## orthorhombic ordered ZrGa0.5Al2.5 (Pbam, #55)
r2SCAN results
mean Bader basin volume (Zr): 16.2 Å³
mean Bader basin volume (Ga): 20.2 Å³
mean Bader basin volume (Al): 16.7 Å³

## YHfCo4 (F-43m)
r2SCAN results
volume: 14.4 Å³ per atom